Calculated properties

Calculations on Fe4YGe2 (#136) (ISPIN = 1) with r2SCAN yield a crystallographic density D_x of 7.94 g/cc, a cohesive energy per atom of 4.28 eV atom⁻¹ and a density of states at the Fermi level of 1.651 per eV per atom. With r2SCAN, we obtain for CuNi9Fe2 (#123) a crystallographic density D_x of 9.02 g/cc, a signed distance to the hull of all other phases (positive above) of 14 meV/atom, a cohesive energy per atom of 4.67 eV atom⁻¹ and a density of states at the Fermi level of 0.65 per eV per atom. Calculations on TaCo2B (P21/c) with r2SCAN yield a crystallographic density D_x of 12.04 g/cc, a signed distance to the hull of all other phases (positive above) of 27 meV/atom, a cohesive energy per atom of 6.33 eV atom⁻¹ and a density of states at the Fermi level of 0.34 per eV per atom. Calculations on B1 cadmium monoxide with r2SCAN yield a crystallographic density D_x of 8.18 g/cc, a signed distance to the hull of all other phases (positive above) of -339 meV/atom and a cohesive energy per atom of 3.21 eV atom⁻¹. Experiment gives it a density of 8.238 g/cm³ (monteponite, calculated from X-ray cell) and a cohesive energy of 148 kcal/mol. With r2SCAN+rVV10, we obtain for Ag2SiTe3 (#44) a crystallographic density D_x of 5.79 g/cc, a signed distance to the hull of all other phases (positive above) of 40 meV/atom, a cohesive energy per atom of 3.16 eV atom⁻¹ and a density of states at the Fermi level of 0.12 per eV per atom. With r2SCAN+U+rVV10, we obtain for MoYO3 (#62) a crystallographic density D_x of 6.31 g/cc and a signed distance to the hull of all other phases (positive above) of -34 meV/atom. With r2SCAN, we obtain for Y3CdN (Imma) a crystallographic density D_x of 5.85 g/cc, a signed distance to the hull of all other phases (positive above) of -57 meV/atom, a cohesive energy per atom of 4.65 eV atom⁻¹ and a density of states at the Fermi level of 0.13 per eV per atom. With r2SCAN, we obtain for tetragonal spinel Cu2GeO4 a crystallographic density D_x of 5.79 g/cc, a signed distance to the hull of all other phases (positive above) of 42 meV/atom and a cohesive energy per atom of 4.47 eV atom⁻¹. Calculations on HfSr6Se8 (#225) with r2SCAN+rVV10 yield a crystallographic density D_x of 4.75 g/cc, a signed distance to the hull of all other phases (positive above) of 24 meV/atom and a cohesive energy per atom of 4.86 eV atom⁻¹. With r2SCAN, we obtain for NaBC (#194) a crystallographic density D_x of 2.68 g/cc, a signed distance to the hull of all other phases (positive above) of 24 meV/atom and a cohesive energy per atom of 5.08 eV atom⁻¹. Calculations on FeHf (#221) with r2SCAN yield a crystallographic density D_x of 12.66 g/cc, a signed distance to the hull of all other phases (positive above) of 61 meV/atom, a cohesive energy per atom of 5.64 eV atom⁻¹ and a density of states at the Fermi level of 0.34 per eV per atom. Calculations on Hf3Nd5N8 (#166) with r2SCAN yield a crystallographic density D_x of 9.70 g/cc, a signed distance to the hull of all other phases (positive above) of 41 meV/atom and a density of states at the Fermi level of 0.22 per eV per atom.